| compound | space group | method | volume [Å³ per atom] |
|---|---|---|---|
| Sc4S3 (scandium sulfide) | Cmmm | MACE-MPA-0 (machine-learned potential) | 19.2 |
| digallium pentatelluride | Cmc21 | rev-vdW-DF2 | 32.1 |
| Sr2LaTaO6 (strontium lanthanum tantalum oxide) | C2/m | r²SCAN | 15.2 |
| MnAg3Se4 (manganese silver selenide) | I-42m | PBEsol | 23.8 |
| scandium digermanide | Fddd | MACE-MPA-0 (machine-learned potential) | 19.9 |
| TaW2Mo4 | I4mm | r²SCAN | 16.0 |
| RhAsSe | P213 | r2SCAN+D3(BJ)+SOC | 17.5 |
| intermetallic NbNiAl2 | P4/mmm | PBEsol | 14.0 |